When glide on (110) with slip vector 1/2[1-10] in PbTe (Fm-3m) is calculated with r²SCAN, the magnitude of the slip vector is 4.621 Å.

We ran r2SCAN+rVV10 on one Cu atom on defect-free freestanding single-layer GaS (TS for passing through the sheet) and found that its energy cost of deforming the sheet is 0.94 eV.

We ran r2SCAN+rVV10 on a cluster of 5 Ta atoms on the clean (100) surface of distorted cubic TaN (lowest-energy geometry found, no chemical reaction with the support) (remark: this method missed its lab check; rests on an intact structure that is metastable against reacting with the surface; the slab's magnetism may be an artefact; a soft, vacancy-free slab, unlike the real crystal) and found that its average adatom–adatom binding energy per atom of the cluster, isolated-adatom reference (positive = attractive) is 1.70 eV, its single-atom removal energy, referenced to an isolated adatom on the surface is 1.74 eV, its energy per atom relative to the bulk metal is 1.51 eV, its E_b/n relative to isolated gas-phase atoms (positive = bound) is 6.80 eV and its E_frag (3 + 2 atoms, fragments adsorbed) is 2.97 eV.

When the elementary step *MoH → *Mo + *H on Mo(110) is calculated with r2SCAN+rVV10//rev-vdW-DF2 (remark: the same calculation in rev-vdW-DF2 missed its lab check), the E_a from the adsorbed reactant is 0.17 eV.